Calculated properties

1. α-cristobalite SiO2(101) with 4.9 single silanols per nm², reaction O-AlCl2* + H2O2 → O-AlCl(OOH)* + HCl (co-reactant's ligand exchange; following O-H* + AlCl3 → O-AlCl2* + HCl; the grafted Al is bonded to one O and one OH of the surface), 1.63 nm² cell: transition-state theory on RPBE//r2SCAN+rVV10 (remark: r2SCAN+rVV10 missed its lab check on barriers; a higher saddle may lie on the way) decadic logarithm of the rate of passage over the barrier (s⁻¹ per empty site) starting from gas at 1 Torr and 200 °C -8.3, decadic logarithm of the rate of passage over the barrier (s⁻¹ per empty site) starting from gas at 1 Torr and 300 °C -6.6, decadic logarithm of the rate of passage over the barrier (s⁻¹ per empty site) starting from gas at 1 Torr and 400 °C -5.4, log10 of the rate constant (s⁻¹) for reaction from the adsorbed state at 100 °C -4.7, log10 of the rate constant (s⁻¹) for reaction from the adsorbed state at 200 °C -1.1, log10 of the rate constant (s⁻¹) for reaction from the adsorbed state at 300 °C 1.3